First-principles data

DFT-PBEsol predicts that a (010) slab of C2GeSi2Sn (Cm) (t_film = 6.9 Å) has an electron affinity (EA) of 4.6 eV.